| compound | space group | theory | result |
|---|---|---|---|
| GeNi$_{31}$O$_{32}$ | Pm$\bar{3}$m, No. 221 | r²SCAN+U | B$_{0}$ 208 GPa |
| O$_{2}$TeY$_{2}$ | P$\bar{3}$m1, No. 164 | G0W0 from r²SCAN (with r²SCAN's spin-orbit coupling added) | computed direct bandgap E$_{g}$,dir (G0W0 with SOC) 1.82 eV; smallest vertical gap minus band gap by single-shot GW including spin-orbit effects 0.10 eV |
| Sr3Zn2As2Se2 | R-3m | r²SCAN+rVV10 | magnetization M 0.00 μ_B/atom |
| BrS$_{4}$Sc$_{4}$ | I4/m, No. 87 | DFT-r2SCAN | cell volume per atom 20.1 Å^3/atom |